Calculated properties

YSn4O(PO4)3 (P63)
functional: r2SCAN+rVV10
net moment: 0.00 μB/atom

K2HgI2F2 (I4/mmm)
functional: optB86b-vdW
net moment: 0.00 μB/atom

K₂TlAsS₃ (P2₁3, no. 198)
functional: r2SCAN+rVV10
net moment: 0.00 μB/atom

Cu3Mo2O9 (P-1)
functional: r²SCAN
remark: the magnetic order is undecided
net moment: 0.07 μB/atom

CsNb₃S₆ (P6̄2m, no. 189)
functional: r²SCAN
remark: the magnetic order is undecided
net moment: 0.07 μB/atom

Pb2GeS4 (P21/c)
functional: r2SCAN+rVV10
net moment: 0.00 μB/atom

Ca₃PbSn₂ (P4/mmm, no. 123)
functional: r²SCAN
net moment: 0.00 μB/atom

SbOI (Pnma, no. 62)
functional: r2SCAN+D4
net moment: 0.00 μB/atom

Th₅Si₃ (P6₃/mcm, no. 193)
functional: r²SCAN
net moment: 0.00 μB/atom

NaPa₃O₈ (C2/m, no. 12)
functional: r2SCAN+rVV10
net moment: 0.00 μB/atom

pyrite-type PtBi2 (Pa-3)
functional: GGA-PBEsol
net moment: 0.00 μB/atom

NaLi₂PdAu₂ (P4/mmm, no. 123)
functional: r²SCAN
net moment: 0.00 μB/atom

Rb2ScInO4 (P2/m)
functional: HSE06
net moment: 0.00 μB/atom

Tl₂BaTe₄ (I422, no. 97)
functional: r2SCAN+rVV10
net moment: 0.00 μB/atom

Cs₂NaAuS₂ (C2/m, no. 12)
functional: r²SCAN
net moment: 0.00 μB/atom

Ra₂BiNbO₆ (R3̄, no. 148)
functional: r²SCAN
net moment: 0.00 μB/atom

ThCu₂Si₂ (I4/mmm, no. 139)
functional: r²SCAN
net moment: 0.00 μB/atom

YZn₄Al₄P₈ (P3m1, no. 156)
functional: r²SCAN
net moment: 0.00 μB/atom

Rb₂Pd₃S₄ (Fmmm, no. 69)
functional: r2SCAN+rVV10
net moment: 0.00 μB/atom

double perovskite Ba₂HoSbO₆
functional: r²SCAN
remark: 4f moments left out
net moment: 0.00 μB/atom

KAs3O4Cl2 (P1)
functional: r2SCAN+rVV10
net moment: 0.00 μB/atom

KLi2Cu3N2 (C2)
functional: r²SCAN
net moment: 0.00 μB/atom

Th₂HgP₂O₂ (P4₂/nmc, no. 137)
functional: HSE06
net moment: 0.00 μB/atom

Sn₄Se₃Cl₂ (P3̄m1, no. 164)
functional: r2SCAN+rVV10
net moment: 0.00 μB/atom

LiSr₂NH₂ (Pnma, no. 62)
functional: r2SCAN+rVV10
net moment: 0.00 μB/atom

TiCu4Sn (F-43m)
functional: r2SCAN+rVV10
net moment: 0.31 μB/atom

Cs₂PdSn₆ (P6̄2m, no. 189)
functional: r2SCAN+rVV10
net moment: 0.00 μB/atom

zinc-blende LiI (F4̄3m, no. 216)
functional: r2SCAN+rVV10
net moment: 0.00 μB/atom

Lu₆MoSb₂ (P6̄2m, no. 189)
functional: r2SCAN+rVV10
net moment: 0.00 μB/atom

KIO₂F₂ (P4̄, no. 81)
functional: r²SCAN
net moment: 0.00 μB/atom

BeAuScSe₃ (P3̄m1, no. 164)
functional: r²SCAN
net moment: 0.00 μB/atom

RhTe₆Cl₃ (R3̄c, no. 167)
functional: r2SCAN+rVV10
net moment: 0.00 μB/atom